r²SCAN predicts that Ge2 Mn2 Y1 (I4/mmm, no. 139) has a linear strain along a (%) per 1% increase in volume of 0.33 and a linear strain along c (%) per 1% increase in volume of 0.33.